DFT results

compound  symmetry  system  functional  remark  result
Ag2AuGeSe4  I-4  antimony at the silver position (site 2 of 2), 1 in 8  r2SCAN  -  average distance from the dopant site to its 4 nearest neighbors 2.772 Å; lattice volume change on a per-atom basis 0.898 %
Hg2BeS3  Cmc21  -  optPBE-vdW  -  direction-averaged hole mass m_h (harmonic mean) 0.300 m_e
Cs2SrMnBr6  P-3m1  -  r2SCAN  -  largest local magnetic moment (spin contribution) 4.620 Bohr magnetons
ZnTe2V2O10  P-1  neutral oxygen monovacancy (site 1 of 5), 30-atom cell  HSEsol  -  calculated energy gap between occupied and unoccupied states 2.019 eV; total spin moment per cell 2 Bohr magnetons
Sn2Zn2P3Sb  C2  silicon at the antimony position, 1 in 4  PBEsol  -  calculated widest gap in the density of states around E_F 0.269 eV; calculated energy gap between occupied and unoccupied states 0.000 eV
Rh3Cr  P-6m2  (11-20) facet, 6.6 Å film  MACE-MPA-0 (machine-learned potential)  -  γ_surf 2.5 J/m²
GaAg2SrGe  I4mm  (100) facet, 9.0 Å film  HSE06  -  vacuum work function 3.4 eV
Zn4STe3  Amm2  -  revM11  -  calculated widest gap in the density of states around E_F 5.950 eV; calculated energy gap between occupied and unoccupied states 5.950 eV
AlFeCu2O4  P-3m1  (11-20) facet, 5.6 Å film  HSE06  -  electron affinity χ 3.7 eV
ZnMoO4  P2/c  Rh substituting for Zn, 1 in 4  r2SCAN  -  total spin moment per cell 1 Bohr magnetons; largest local magnetic moment (spin contribution) 0.336 Bohr magnetons
AlCuRhSc  F-43m  palladium at the rhodium position, 1 in 8  AM05  -  electronic density of states near the Fermi level (within about 0.4 eV) 0.546 states/eV per atom
Ga5P2Sb3  R3m  -  r2SCAN  -  a-axis length 4.150 Å; lattice constant c 50.91 Å; volumetric mass density 5.090 g cm⁻³; average nearest-neighbor distance 2.476 Å; shortest interatomic distance 2.356 Å
Ag8Ba3  Immm  -  r2SCAN+SOC  -  electronic density of states near the Fermi level (within about 0.4 eV) 0.364 states/eV per atom
AlZr2N  R-3m  (11-20) facet, 9.6 Å film  HSE06  -  calculated band-gap energy 0.0 eV
NbSnS2Se2  P-3m1  V substituting for Sn, 1 in 4  r2SCAN-L  doubtful: it includes the strain energy of another functional's geometry  ΔE_sub -1.2 eV
CdHg5Se6  P31m  -  vdW-DF2  -  heat of formation -0.3 eV atom⁻¹
Al2GaIn3N6  C2  -  HSEsol  -  calculated band-gap energy 2.2 eV
Al3As2Sb  P63mc  -  HSE06  -  mean atomic volume 25 Å³ per atom
Ni5Fe2  C2/c  (001) facet, 12.7 Å film  r2SCAN+rVV10  doubtful: it includes the strain energy of another functional's geometry  γ_surf 2.9 J/m²
Zn3Mg2Se4Te  R3m  -  PBEsol  -  heat of formation -0.8 eV atom⁻¹
InSc2YN4  C2/m  zirconium at the scandium position (site 2 of 3), 1 in 12  r2SCAN  -  a-axis length 10.37 Å; lattice parameter b 4.660 Å; lattice constant c 9.328 Å; average distance from the dopant site to its 6 nearest neighbors 2.265 Å; lattice volume change on a per-atom basis 0.145 %
Ba5SrS5O  Cm  -  SevenNet-0 (machine-learned potential)  -  mean atomic volume 31 Å³ per atom
Co3RhMn4  I4/mmm  (100) facet, 8.1 Å film  r2SCAN+rVV10  -  electronic density of states near the Fermi level (within about 0.2 eV) 0.680 states/eV per atom; degree of spin polarisation around E_F 42.79 %; largest local magnetic moment (spin contribution) 3.780 Bohr magnetons
Co4Zr3Hf  Pmmm  -  PBEsol  -  electronic density of states near the Fermi level (within about 0.4 eV) 1.094 states/eV per atom
AlCuAg2Sc4  R-3m  (11-20) facet, 7.1 Å film  HSE06  -  electronic density of states near the Fermi level (within about 0.2 eV) 0.648 states/eV per atom
La4Sb3O4  C2  -  r2SCAN  -  electronic density of states near the Fermi level (within about 0.4 eV) 0.162 states/eV per atom
Rb2P2MnS6  P21/c  (010) facet, 6.1 Å film  LDA  -  total magnetic moment per atom 0.5 Bohr magnetons per atom
Ni3Mg2As  P63/mmc  (10-10) facet, 8.6 Å film  HSE06  doubtful: it includes the strain energy of another functional's geometry  γ_surf 1.5 J/m²
BeHg5Te6  Cm  (010) surface, 13.5 Å film  BLYP  doubtful: it includes the strain energy of another functional's geometry  γ_surf 0.0 J/m²
Al3Ag5  R3m  -  PBEsol  doubtful  electronic density of states near the Fermi level (within about 0.4 eV) 0.281 states/eV per atom
CsYMnBr6  P312  -  r2SCAN+rVV10  -  total magnetic moment per atom 0.6 Bohr magnetons per atom
MnTlCs2Cl6  Fm-3m  (110) facet, 11.2 Å film  HSE06  -  total magnetic moment per atom 0.4 Bohr magnetons per atom